Computed values

crystal	symmetry	method	result
orthorhombic vanadium(III) oxyfluoride	Pna21, No. 33	r²SCAN+rVV10	largest atomic magnetic moment 1.52 Bohr magnetons; volume magnetization μ_0M 0.73 T; energy of the lowest non-ferromagnetic order relative to the ferromagnetic state 29 meV per magnetic atom
orthorhombic WRb3Te4	Cmcm, No. 63	r²SCAN+rVV10	largest atomic magnetic moment 0.68 Bohr magnetons; volume magnetization μ_0M 0.03 T; magnitude of the spin polarization at the Fermi level 100 %; energy of the lowest non-ferromagnetic order relative to the ferromagnetic state 4 meV per magnetic atom
Sr2OsO5	C2/c	DFT-r2SCAN	largest atomic magnetic moment 0.78 Bohr magnetons; volume magnetization μ_0M 0.00 T; energy of the lowest non-ferromagnetic order relative to the ferromagnetic state -49 meV per magnetic atom
tetragonal Ti2Ba4O5Cl4	P4/mmm, No. 123	r²SCAN+U	largest atomic magnetic moment 0.62 Bohr magnetons; volume magnetization μ_0M 0.00 T; magnitude of the spin polarization at the Fermi level 0.0 %; energy of the lowest non-ferromagnetic order relative to the ferromagnetic state -7 meV per magnetic atom